## (112̄2) germanium diselenide surface (No. 164)
r²SCAN+rVV10 results
surface energy γ: 0.24 J m⁻²